LAK on r2SCAN geometries predicts that an O atom (neighbours Zn at 1.92 Å (which has 3 O), Zn at 2.07 Å (5 O), In at 2.15 Å (5 O), In at 2.18 Å (4 O); 2.98 Å from the defect) at interstitial H (charge -1; as H on metal; nearest metals In at 1.7 Å, Ga at 3.1 Å, Ga at 3.5 Å, Zn at 3.7 Å and Ga at 3.7 Å) in amorphous InGaZnO4 with a low mass density of 5.24 g cm⁻³ (remark: such values missed their lab check; a learned potential made the glass; usually not the lowest form at this charge) has a nuclear quadrupole coupling constant C_Q of ¹⁷O of -3.47 MHz and a quadrupolar asymmetry of 0.13.